Simulation summary

With DFT (PBEsol), we obtain for ordered Hf0.25Ti0.75Si in Pmmm, No. 47 a density of states within about 0.2 eV of the Fermi energy of 0.539 states/eV per atom.

With optB88-vdW, we obtain for WNbS4 in Cm, No. 8 (under biaxial strain of -1.2% in the (100) plane) a density of states within about 0.2 eV of the Fermi energy of 0.476 states/eV per atom.

With LAK, we obtain for Fe4Co3Mn in P4/mmm a density of states within about 0.2 eV of the Fermi energy of 0.322 states/eV per atom, a degree of spin polarisation around E_F of -16.84 % and a highest spin moment of any atom of 3.027 μ_B.

With DFT (PBEsol), we obtain for FeV3Si4 in R3, No. 146 (at the lattice parameters of Mn3FeSi4) a density of states within about 0.2 eV of the Fermi energy of 0.580 states/eV per atom.

With r2SCAN meta-GGA, we obtain for Pd2Ge in P6_3/mmc, No. 194 a density of states within about 0.2 eV of the Fermi energy of 0.482 states/eV per atom.

Calculations on Ga3Al2N3As2 in R3m, No. 160 with rev-vdW-DF2 yield a density of states within about 0.2 eV of the Fermi energy of 0.195 states/eV per atom.

Calculations on ZrSi4CGe4 in R3m, No. 160 with DFT (PBE) yield a density of states within about 0.2 eV of the Fermi energy of 0.461 states/eV per atom.

In experiments on unstrained Fe2O3 (hematite, R-3c), the ordered moment is 4.9 μB (for Fe, bulk). With WC, we obtain for Fe2O3 in R-3c (-3% biaxial strain in the (0001) plane) a density of states within about 0.2 eV of the Fermi energy of 0.748 states/eV per atom, a degree of spin polarisation around E_F of -99.23 % and a highest spin moment of any atom of 0.896 μ_B.